Zr6C4NO (space group C2/m) by GGA-PBEsol => volume 12.4 Å³ per atom